Simulation summary

CuF₁₁NaZr₂ (P-1) by r2SCAN → bulk modulus K 39 GPa